Within r²SCAN ΔSCF on HSE06 geometries, a Zn atom (bonded to 1 H at 1.63 Å and 3 O at 1.97 to 2.03 Å; bonded to the added H; 5.9 Å into the amorphous InGaZnO4 from the interface) at an O vacancy with added 2 H (charge +2; 6.8 Å into the amorphous InGaZnO4 from the interface) in a stack of a-Al2O3/a-InGaZnO4 stack (remark: atoms' shifts narrowly missed their lab check; one small model of the interface; includes a wider rearrangement of the stack; atoms move off their sites) is found to have a zinc 2p binding energy minus its average over the interior of the amorphous InGaZnO4 lacking the defect of 0.77 eV.

Within LAK ΔSCF on r²SCAN geometries, a random atom in amorphous In-Ga-Zn-O (In:Ga:Zn = 2:1:3) (without defects) (remark: not checked against measurements; a learned potential made the glass) is found to have a mean Zn 2p core-level binding-energy shift over 14 sites (relative to the Zn mean in the defect-free film) of 0.11 eV, a Zn 2p BE shift vs. the defect-free film's Zn mean (lowest of 14 sites) of -0.29 eV, a Zn 2p core-level binding energy shift relative to the Zn average in the defect-free film (maximum over 14 sites) of 0.90 eV, a 1σ spread of the Zn 2p core-level binding-energy shift over 14 sites of 0.30 eV, an average Zn 2p binding energy shift of the 11 Zn atoms coordinated by 4 O, with respect to the Zn average in the defect-free film of 0.16 eV and an average Zn 2p binding energy shift of the 3 Zn atoms coordinated by 5 O, with respect to the Zn average in the defect-free film of -0.10 eV.

Within HSE06 ΔSCF on r²SCAN geometries, a Zn atom (neighbours O at 1.92, 1.94 and 2.08 Å; H at 1.59 Å; nearest metal Zn at 2.83 Å; 1.59 Å from the defect) at interstitial H (charge -1; as H on metal; nearest metals Zn at 1.6 Å, Zn at 1.8 Å, Ga at 3.1 Å, Ga at 3.1 Å and Zn at 3.3 Å) in Ga-Zn-O in the amorphous phase (Ga:Zn at. ratio 1:1) (remark: not checked against measurements; a learned potential made the glass; usually not the lowest form at this charge; without the cell's charged background, about 0.2 eV higher per unit of positive charge) is found to have a Zn 2p core-level binding energy shift relative to the Zn average in the defect-free film of -0.18 eV.

Within LAK ΔSCF on r²SCAN geometries, a Zn atom (with a share of the trapped electrons; neighbours O at 1.93 and 2.05 Å; nearest metal Zn at 2.58 Å; 1.93 Å from the defect) at an O vacancy holding one H (charge -1; as H on metal; the missing O was bonded to 2 In and 2 Zn; nearest metals Zn at 1.9 Å, In at 1.9 Å, Zn at 2.1 Å, In at 2.4 Å and Zn at 2.7 Å) in In-Zn-O in the amorphous phase (In:Zn at. ratio 1:3) (remark: not checked against measurements; a learned potential made the glass; it may ionize in a larger cell; metals trap two of the electrons, and in HSE06 such forms are almost never as stable as charge +1; without the cell's charged background, about 0.2 eV higher per unit of positive charge) is found to have a Zn 2p core-level binding energy shift relative to the Zn average in the defect-free film of 0.20 eV.

Within LAK ΔSCF on r²SCAN geometries, a Zn atom (with a share of the trapped electrons; neighbours O at 1.94, 1.96 and 2.09 Å; nearest metal Ga at 2.43 Å; 4.21 Å from the defect) at interstitial H (charge -1; as a hydroxyl; nearest metals Ga at 2.5 Å, Zn at 2.5 Å, In at 3.0 Å, In at 3.0 Å and Ga at 3.0 Å) in amorphous In-Ga-Zn-O (In:Ga:Zn = 1:3:6) (remark: not checked against measurements; a learned potential made the glass; it may ionize in a larger cell; metals trap two of the electrons, and in HSE06 such forms are almost never as stable as charge +1; without the cell's charged background, about 0.2 eV higher per unit of positive charge) is found to have a Zn 2p core-level binding energy shift relative to the Zn average in the defect-free film of -0.53 eV.